{"formula": "amorphous InGaZnO4 of low density (5.53 g/cm³)", "case": "O atom (neighbours Ga at 1.81 Å (which has 4 O), Zn at 1.95 Å (5 O), In at 2.16 Å (5 O); 3.08 Å from the defect) at an O vacancy holding one H (charge +1; as H on metal; the missing O was bonded to 2 In, 1 Ga and 1 Zn; nearest metals Ga at 1.8 Å, In at 2.2 Å, In at 2.6 Å, Zn at 3.6 Å and Zn at 3.7 Å)", "xc": "LAK ΔSCF on r2SCAN geometries", "remark": "not checked against measurements; a learned potential made the glass; includes a lasting rearrangement of the glass; without the cell's charged background, about 0.2 eV higher per unit of positive charge", "O 1s binding energy relative to the average for oxygen in the defect-free film [eV]": -0.66}